Calculated properties

orthorhombic Gd4PtHg2Ga (space group Pmmm), -2.25% uniaxial strain along [010]; DFT (PBEsol); volume per atom 23.3 Å³/atom
VSnPt2S8 (space group P3m1); optPBE-vdW; net magnetic moment μ 0.09 μB/atom
trigonal TaSiC2 (space group P3m1), +0.8% biaxial strain in the (0001) plane; DFT (PBEsol); volume per atom 12.3 Å³/atom
W3VCrN5 (space group R3m), at 4.5 GPa; HSE06 hybrid DFT (remark: not the ground state); density of electronic states g(E) within roughly 0.2 eV on either side of the Fermi level 0.258 states/eV per atom; degree of spin polarisation around E_F 9.18 %; maximum local spin moment 2.570 μ_B
MnC18N5H16O4 (space group P-1), +3% uniaxial strain along [001]; r2SCAN+rVV10 (remark: doubtful); hole eff. mass (directional harmonic avg.) 1.426 m0
rhombohedral C5N4 (space group R3c), +2% biaxial strain in the (11-20) plane; HSE06+D3; volume per atom 15.5 Å³/atom
BaCrS2 (space group P4/nmm), +1.5% biaxial strain in the (001) plane; HSE06 hybrid DFT; maximum local spin moment 3.558 μ_B
orthorhombic Ni2CuIn5 (space group Imm2), at 16 GPa; r2SCAN+rVV10; calculated band gap 0.00 eV
tetragonal Ti5TaSb2 (space group P-4m2); PBEsol+DMFT; long-time d-shell moment in the paramagnet (maximum over sites) 0.301 μ_B; largest unscreened (instantaneous) d-shell local moment 1.685 μ_B; effective mass enhancement 1.253
RbPaF6 (space group Cmme), at 7.5 GPa; r2SCAN meta-GGA; calculated minimum direct band gap 4.476 eV
triclinic C4N5Se3 (space group P-1), +2% biaxial strain in the (001) plane; r2SCAN+D3(BJ) (remark: doubtful: the average over energy may be far from the value at the Fermi level itself, and can even change the other way); density of electronic states g(E) within roughly 0.4 eV on either side of the Fermi level 0.194 states/eV per atom
MgIrLi2 (space group P4/mmm); PET-MAD-S 1.6 (machine-learned potential); volume per atom 14.7 Å³/atom
orthorhombic BaNiPb2 (space group Cmcm); SevenNet-l3i5 (machine-learned potential); ΔE_f -0.31 eV per atom
tetragonal Lu2Fe2O3Se2 (space group I4/mmm); HSE06 hybrid DFT (remark: doubtful: it includes the strain energy of another functional's geometry); ΔE_f -2.18 eV per atom
tetragonal FeCu3Ni3 (space group I4mm); r2SCAN meta-GGA (remark: without LO-TO splitting); highest-frequency Γ mode without LO–TO splitting 282 1/cm
orthorhombic TiTa2NbO8 (space group C222); PBEsol+DMFT; calculated band gap 0.00 eV